Computed values

## hydroxylated wurtzite ZnO(0001), with 5.6 bridging OH per nm², surface Zn atom (bonded to 3 O, and to O of the adsorbate; 1.3 Å below the adsorbate-free surface's top heavy atom; one of 2 alike) beside the adsorbed product of the step OH* + tBuOH → OtBu* + H2O, coverage 0.92 per nm²
r2SCAN ΔSCF on r2SCAN+rVV10 geometries results
remark: the slab has an unscreened polarization field; the slab's own field lowers the top's lines by roughly 0.2 eV against the substrate's; its calibration, in a metal, may not carry over; the product may have lower forms
BE(Zn 2p3/2) relative to E_vac of the surface prior to adsorption (single-line experimental calibration): 1024.31 eV